{"compound": "AgHf2TeO8", "space_group": "Cmmm, No. 65", "method": "r2SCAN shifted to the HSE06 gap", "refractive index extrapolated to infinite wavelength": 2.29, "ε∞": 5.24, "refractive index at a wavelength of 589 nm": 3.15, "Δn(λ → ∞)": 0.622, "Δn at 589 nm": 2.283, "threshold energy for direct absorption of 1 per micrometer [eV]": 2.22}
{"compound": "NbZnGa", "space_group": "Amm2, No. 38", "method": "DFT (r2SCAN)", "Nb 4d partial density of states at the Fermi level per eV per Nb atom": 0.51, "Zn 3d partial density of states at the Fermi level per eV per Zn atom": 0.011, "Ga 4s partial density of states at the Fermi level per eV per Ga atom": 0.007, "Ga 4p partial density of states at the Fermi level per eV per Ga atom": 0.091}
{"compound": "Ca3AgO", "space_group": "Pm-3m, No. 221", "method": "DFT (r2SCAN)", "V/N [Å3/atom]": 22.2}
{"compound": "Sr2PdCu6Si", "space_group": "R-3m, No. 166", "method": "DFT (r2SCAN)", "interband contribution to ε2 at 0.5 eV": 55, "interband contribution to ε2 at 0.75 eV": 28, "interband contribution to ε2 at 1 eV": 34, "interband contribution to ε2 at 1.25 eV": 26, "interband contribution to ε2 at 1.5 eV": 21, "interband contribution to ε2 at 2 eV": 14}
{"compound": "PmHBr2", "space_group": "R3m, No. 160", "method": "r2SCAN+rVV10", "remark": "4f levels left out", "energy above the convex hull [meV per atom]": 0.0, "crystallographic density Dx [g/cm³]": 5.38}
{"compound": "Ba2CuHgO4", "space_group": "P4/mmm", "method": "DFT (r2SCAN)", "Néel temperature [K]": 186, "T_MFA [K]": 392, "Weiss temperature θW [K]": -329, "spin wave (SW) bandwidth WSW [meV]": 539, "max. magnon speed [km s⁻¹]": 160, "magnon velocity (minimum) [km s⁻¹]": 14}
{"compound": "Np2PuF11", "space_group": "Ibam, No. 72", "method": "r2SCAN+U", "Np-projected spin moment magnitude from a calculation with spin-orbit coupling [μ_B]": 2.48, "Pu-projected spin moment magnitude from a calculation with spin-orbit coupling [μ_B]": 4.26, "net spin moment μS from a spin-orbit calculation [μB per formula unit]": 10.58}
{"compound": "Ca8Mg2Ga", "space_group": "C2/m, No. 12", "method": "DFT (r2SCAN)", "g(EF) [per eV per atom]": 0.93}
{"compound": "C8H6ClNO3", "space_group": "P43, No. 78", "method": "r2SCAN+rVV10", "electron density-of-states effective mass [mₑ]": 2.7, "effective conduction band density of states (300 K) [per cm³]": 1.1e+20, "gap to the next-higher conduction band [eV]": 0.00, "mh* [mₑ]": 5.0, "hole density-of-states effective mass [mₑ]": 4.2, "VB effective density of states at room temperature [per cm³]": 2.2e+20}
{"compound": "Ba2IrZnN", "space_group": "P4/mmm, No. 123", "method": "r2SCAN+rVV10", "ħω_p [eV]": 4.32, "root mean square (RMS) electron velocity on the Fermi surface [×10⁵ m/s]": 6.36, "ρ·λ [×10⁻¹⁶ Ω m²]": 17.6, "minimum plasma frequency [eV]": 4.21, "maximum plasma frequency [eV]": 4.53, "ρλ product along the best axis [×10⁻¹⁶ Ω m²]": 16.3}
{"compound": "AcBrClF", "space_group": "R3m, No. 160", "method": "r2SCAN+rVV10", "n(Cl 3p) per atom summed over filled states": 5.3, "VBM-referenced center of mass of the occupied Cl 3p partial DOS [eV]": -1.52, "n(F 2p) per atom summed over filled states": 5.4, "VBM-referenced center of mass of the occupied F 2p partial DOS [eV]": -3.99}
{"compound": "Ba6Bi2Al12O27", "space_group": "R3, No. 146", "method": "DFT (r2SCAN)", "n(Ba 5p) per atom summed over filled states": 5.9, "VBM-referenced center of mass of the occupied Ba 5p partial DOS [eV]": -10.50, "n(Bi 6s) per atom summed over filled states": 1.7, "VBM-referenced center of mass of the occupied Bi 6s partial DOS [eV]": -8.10, "n(Bi 6p) per atom summed over filled states": 1.4, "VBM-referenced center of mass of the occupied Bi 6p partial DOS [eV]": -2.85}